We ran BEEF-vdW on ZnK3F6 in P-1, #2 and found that its DOS within ~0.4 eV of E_F is 1.113 states/eV per atom.

When neutral oxygen in an interstitial position in ordered TiIn0.5Ga0.5 in P4/mmm, #123 (32-atom cell) is calculated with HISS, the DOS within ~0.4 eV of E_F is 0.438 states/eV per atom.

We ran r2SCAN+D4 on BaAuZn2Ga in I4mm and found that its DOS within ~0.4 eV of E_F is 0.450 states/eV per atom.

We ran rVV10 on a tin-for-sulfur substitution in 1T-titanium disulfide (1 in 18) and found that its DOS within ~0.4 eV of E_F is 0.557 states/eV per atom.

We ran r2SCAN on a neutral missing palladium atom (next to 2 As) in Pd8PtAs2 in P-1, #2 (33-atom cell) and found that its DOS within ~0.4 eV of E_F is 0.661 states/eV per atom.

We ran v2-sregTM on a manganese-for-copper substitution in theta-CuAl2 in I4/mcm, #140 (12.5% Mn) and found that its DOS within ~0.4 eV of E_F is 0.396 states/eV per atom, its spin polarization near E_F is -6.29 %, its net spin magnetisation per cell is 2.198 Bohr magnetons and its largest local magnetic moment (spin contribution) is 2.222 Bohr magnetons.

We ran PBEsol on an arsenic-for-tin substitution in SnAg5Mg6 in Immm, #71 (1 in 4) and found that its DOS within ~0.4 eV of E_F is 0.279 states/eV per atom.

We ran HSEsol on a neutral gold antisite on the cobalt site in AuCo2Hf5 in I4/mcm, #140 (32-atom cell) and found that its DOS within ~0.4 eV of E_F is 0.642 states/eV per atom.

We ran LDA on a neutral Ru-on-Al antisite (next to 6 Al, 4 Cu and 4 Ru) in Ru2Co2CuAl5 in P4/mmm (40-atom cell) and found that its DOS within ~0.4 eV of E_F is 0.559 states/eV per atom.

We ran PBEsol on Pd4Hf3Mg in P4/mmm, #123 and found that its DOS within ~0.4 eV of E_F is 0.822 states/eV per atom.

We ran PBEsol on Ni5SbGe2S8 in P-42m (middle pair) and found that its DOS within ~0.4 eV of E_F is 0.699 states/eV per atom.

When a bismuth-for-selenium substitution (next to 3 Mo) in MoNbS3Se in Cm, #8 (1 in 6) is calculated with rVV10, the DOS within ~0.4 eV of E_F is 0.475 states/eV per atom and the largest local magnetic moment (spin contribution) is 0.000 Bohr magnetons.

We ran r2SCAN on a neutral La vacancy (20-fold site) in LaPtNi2 in C2/m (36-atom cell) and found that its DOS within ~0.4 eV of E_F is 0.692 states/eV per atom, its spin polarization near E_F is -34.14 %, its net spin magnetisation per cell is 5.681 Bohr magnetons and its largest local magnetic moment (spin contribution) is 0.531 Bohr magnetons.

We ran OFR2 on Zn2Ni3Ba in P6/mmm, #191 and found that its DOS within ~0.4 eV of E_F is 0.520 states/eV per atom.

When Mn2Co3Ge in Cmmm is calculated with PBEsol, the DOS within ~0.4 eV of E_F is 0.601 states/eV per atom, the spin polarization near E_F is 70.79 % and the largest local magnetic moment (spin contribution) is 2.970 Bohr magnetons.

When Pd6InSb in P-6m2 is calculated with HSEsol, the DOS within ~0.4 eV of E_F is 0.293 states/eV per atom.